Calculated properties

Mo₃W [#123] by r2SCAN -> volume per atom 15.7 Å3/atom